Computed values

[r²SCAN+rVV10] a-As36Ga19Se45 (remark: a learned potential made the glass; its conductivities tend to be high): Cahill-Pohl minimum thermal conductivity at 300 K = 0.34 W/(m K), Cahill-Pohl minimum thermal conductivity at high temperature = 0.35 W/(m K), longitudinal speed of sound = 2.69 km/s, transverse speed of sound = 1.48 km/s
[r²SCAN+rVV10] amorphous Si30Ge29Se22S19 (remark: a learned potential made the glass; its conductivities tend to be high): Cahill-Pohl minimum thermal conductivity at 300 K = 0.50 W/(m K), Cahill-Pohl minimum thermal conductivity at high temperature = 0.52 W/(m K), longitudinal speed of sound = 3.74 km/s, transverse speed of sound = 2.15 km/s
[r²SCAN+rVV10] a-S31Sn7Te62 (remark: a learned potential made the glass; its conductivities tend to be high): Cahill-Pohl minimum thermal conductivity at 300 K = 0.25 W/(m K), Cahill-Pohl minimum thermal conductivity at high temperature = 0.25 W/(m K), longitudinal speed of sound = 2.24 km/s, transverse speed of sound = 1.22 km/s
[r²SCAN+rVV10] a-SiAlLaOxNy (Si:Al:La = 41:30:29, O:N = 68:32) (remark: a learned potential made the glass): Cahill-Pohl minimum thermal conductivity at 300 K = 1.0 W/(m K), Cahill-Pohl minimum thermal conductivity at high temperature = 1.2 W/(m K), longitudinal speed of sound = 5.87 km/s, transverse speed of sound = 3.14 km/s
[r²SCAN+rVV10] amorphous Si84Zr16 oxynitride with 29% N (remark: a learned potential made the glass): Cahill-Pohl minimum thermal conductivity at 300 K = 1.2 W/(m K), Cahill-Pohl minimum thermal conductivity at high temperature = 1.4 W/(m K), longitudinal speed of sound = 6.59 km/s, transverse speed of sound = 3.78 km/s
[r²SCAN+rVV10] amorphous Si77B18C5 at 2.479 g/cm³ (remark: a learned potential made the glass): Cahill-Pohl minimum thermal conductivity at 300 K = 1.2 W/(m K), Cahill-Pohl minimum thermal conductivity at high temperature = 1.5 W/(m K), longitudinal speed of sound = 8.24 km/s, transverse speed of sound = 4.67 km/s
[r²SCAN+rVV10] amorphous Si61Ga39 oxide (remark: a learned potential made the glass; the cells have voids): Cahill-Pohl minimum thermal conductivity at 300 K = 0.92 W/(m K), Cahill-Pohl minimum thermal conductivity at high temperature = 1.0 W/(m K), longitudinal speed of sound = 5.04 km/s, transverse speed of sound = 2.95 km/s
[r²SCAN+rVV10] a-Ta0.38Ga0.26Ti0.22Si0.14O2.06 (remark: a learned potential made the glass): Cahill-Pohl minimum thermal conductivity at 300 K = 0.87 W/(m K), Cahill-Pohl minimum thermal conductivity at high temperature = 0.96 W/(m K), longitudinal speed of sound = 4.66 km/s, transverse speed of sound = 2.51 km/s